First-principles data

r²SCAN run on monoclinic Ca₃MgB₁₆ (Pm, #6) (remark: doubtful: it includes the strain energy of another functional's geometry) finished: enthalpy of formation = -0.32 eV/atom
MACE-MPA-0 (machine-learned potential) run on rhombohedral Y₂SeH₄ (R3̄m, #166) finished: enthalpy of formation = -1.04 eV/atom